Calculated properties

Crystal  Symmetry  Theory  Remark  Result
Rb2Ag7  P-3m1  DFT (r2SCAN)  -  elastic shear modulus 8 GPa; tensile modulus 23 GPa
Br6 K1 V1 W1  P3, #143  r²SCAN+U+rVV10  -  maximum magnetic moment on an individual atom 2.52 μB; magnetisation μ_0M 0.00 T; energy of the lowest non-ferromagnetic order relative to the ferromagnetic state -136 meV per magnetic atom
Ag3 Al2 I1 Te4  P1, #1  r²SCANh  -  mean atomic volume 31.7 Å3/atom
Bi2 Si1 Zr6  P-62m, #189  DFT (PBE)  -  formation enthalpy -0.53 eV per atom
C1 K4 O3 Te2  P-6m2, #187  HSE06 with spin-orbit coupling  -  calculated E_gap 1.83 eV
Ag1 Cd3 Cs1 Te4  C222, #21  hybrid DFT (HSE06)  -  calculated smallest direct gap 1.86 eV
Li3 Ni4 O8  R-3, #148  r²SCAN+U  the magnetic order is undecided  total magnetic moment per atom 0.07 μB per atom
C1 La1 N2 Sb1  P2_1/m, #11  DFT (PBEsol)  -  formation enthalpy -0.76 eV per atom